Computed values

* TiN(001)/a-HfO2/TiN(001) MIM structure, Hf atom (bonded to 5 O at 2.02 to 2.19 Å, 1 F at 2.24 Å and 1 N at 2.70 Å; bonded to the added F; 2.7 Å into the amorphous HfO2 from the electrode's outer plane) at interstitial F (1.7 Å into the amorphous HfO2 from the electrode's outer plane) in a stack: LAK ΔSCF on r²SCAN geometries (remark: atoms' shifts narrowly missed their lab check; one small model of the interface; the stack has a lower, rebuilt form; includes a wider rearrangement of the stack; atoms move off their sites; without the defect, a final state screened by an electron from the metal, up to 1 eV under the poorly screened one; a final state screened by an electron from the metal, up to 1 eV under the poorly screened one; the frozen core made Hf's shifts 21% too large in test molecules) Hf 4f core-level shift (CLS) referenced to the same atom in the defect-free cell 1.24 eV
* monoclinic ZrO2 (P21/c), lanthanum–hafnium defect pair (La_Zr–Hf_Zr), charge -1, atom: Hf with 7 O at 2.06 to 2.21 Å, part of the defect: PBEsol ΔSCF on r²SCAN geometries (remark: such values missed their lab check, which had only other elements; the frozen core may make Hf's shifts 10 to 20% too large) Hf 4f XPS chemical shift vs. Hf on the Zr site (q = 0) -0.18 eV